{"compound": "Sr2Ag2In", "space_group": "C2/c", "method": "r2SCAN meta-GGA", "minimum Ag–Ag interatomic distance [angstrom]": 2.85, "closest Ag–In contact distance [angstrom]": 2.93, "closest Sr–Ag contact distance [angstrom]": 3.29}
{"compound": "Y6GeAs3S2", "space_group": "C2/m", "method": "r2SCAN meta-GGA", "closest Y–S contact distance [angstrom]": 2.84, "closest Y–As contact distance [angstrom]": 2.85, "closest Y–Ge contact distance [angstrom]": 2.85}
{"compound": "C10H10CoN12O2", "space_group": "P21/c", "method": "r²SCAN+rVV10", "closest O–H contact distance [angstrom]": 0.98, "closest C–H contact distance [angstrom]": 1.08, "minimum N–N interatomic distance [angstrom]": 1.31, "closest C–N contact distance [angstrom]": 1.33, "closest Co–O contact distance [angstrom]": 2.07}
{"compound": "LaYGe", "space_group": "Cm", "method": "r2SCAN meta-GGA", "closest Y–Ge contact distance [angstrom]": 2.93, "closest La–Ge contact distance [angstrom]": 3.10}
{"compound": "PbClF", "space_group": "Pnma", "method": "r2SCAN meta-GGA", "closest Pb–F contact distance [angstrom]": 2.41, "closest Pb–Cl contact distance [angstrom]": 2.99}
{"compound": "AgCNH2S2", "space_group": "I-42d", "method": "r2SCAN meta-GGA", "closest N–H contact distance [angstrom]": 1.02, "closest C–N contact distance [angstrom]": 1.32, "closest C–S contact distance [angstrom]": 1.72, "closest Ag–S contact distance [angstrom]": 2.60}
{"compound": "NbVO4", "space_group": "P2/c", "method": "r²SCAN+U", "closest Nb–O contact distance [angstrom]": 1.89, "closest V–O contact distance [angstrom]": 1.98}
{"compound": "BaVO3(IO3)", "space_group": "P1", "method": "r2SCAN meta-GGA", "closest V–O contact distance [angstrom]": 1.66, "closest I–O contact distance [angstrom]": 1.82, "closest Ba–O contact distance [angstrom]": 2.69}